First-principles data

Task: estimate the r²SCAN with spin–orbit coupling result for triclinic Cl3HTl2 in P-1, #2.
Answer: valence spin splitting 0.00 meV, valence spin splitting coefficient α 0.00 eV Å, conduction spin splitting 0.00 meV and conduction spin splitting coefficient α 0.00 eV Å

Task: estimate the r²SCAN+rVV10 result for tetragonal Ba2Bi4CaPd3 in P-4m2, #115.
Answer: quadrupole coupling size (Ca) 0.114 MHz and highest NQR line (Ca) 0.024 MHz

Q: What does r2SCAN give for monoclinic Cr2NiS4 in C2/m, #12?
A: The mean spins with what they induce (Ni) is 1.67 μB and the mean spins with what they induce (Cr) is 2.8 μB.

Q: What does r2SCAN give for tetragonal Fe4NbP2 in P42/mnm, #136?
A: The net moment is 1.3 μB per atom.

Task: estimate the r2SCAN result for monoclinic MnPu2Si2 in C2/m, #12.
Answer: sizes of spin moments (with spin-orbit coupling, Mn) 3.58 μB and net spin moment (with spin-orbit coupling) 7.13 μB per formula unit

Task: estimate the HSE06 result for tetragonal ordered Hg0.5Cd0.5Se in I-42d, #122.
Answer: calculated band gap 0.7 eV

Task: estimate the r2SCAN result for tetragonal CrHf2Pt9 in P4/mmm, #123.
Answer: net moment 0.3 μB per atom

Task: estimate the r2SCAN result for tetragonal LiNbO3 in P4mm, #99.
Answer: hole mass (in the ab plane) 2.7 m_e and hole mass (along c) 1.0 m_e

Q: What does r²SCAN+U+rVV10 give for monoclinic Cl5CoKPb in C2/c, #15?
A: The field gradient Vzz (K) is 2.09 ×10²¹ V/m², the field gradient's asymmetry (K) is 0.48, the quadrupole coupling size (K) is 3.04 MHz, the highest NQR line (K) is 1.58 MHz, the field gradient Vzz (Pb) is -20.0 ×10²¹ V/m² and the field gradient's asymmetry (Pb) is 0.26.

Task: estimate the r²SCAN+rVV10 result for CaAl2Cl8 in I41/acd.
Answer: field gradient Vzz (Ca) 1.95 ×10²¹ V/m², field gradient's asymmetry (Ca) 0.00, quadrupole coupling size (Ca) 1.92 MHz, highest NQR line (Ca) 0.412 MHz, field gradient Vzz (Al) -1.07 ×10²¹ V/m² and field gradient's asymmetry (Al) 0.48

Task: estimate the r2SCAN result for monoclinic BNaO3Rb2 in C2, #5.
Answer: nearest neighbours (B–O) 1.39 Å, nearest neighbours (Na–O) 2.28 Å and nearest neighbours (Rb–O) 2.65 Å

Task: estimate the r²SCAN+rVV10 result for monoclinic Cl5CsSnZn in C2/c, #15.
Answer: field gradient Vzz (Cs) 6.90 ×10²¹ V/m², field gradient's asymmetry (Cs) 0.56, quadrupole coupling size (Cs) 0.573 MHz, highest NQR line (Cs) 0.119 MHz, field gradient Vzz (Zn) -1.36 ×10²¹ V/m² and field gradient's asymmetry (Zn) 0.41